Calculated properties

W2RuPt (space group Pmmm, no. 47) was studied in OFR2, where its density of states within about 0.2 eV of the Fermi level equals 0.563 states/eV per atom and its mean Fermi velocity equals 5.089 10⁵ m/s.
Pb2SeS3 (space group Fmm2) was studied in r2SCAN, where its mean distance from S to its nearest neighbour equals 2.133 Å.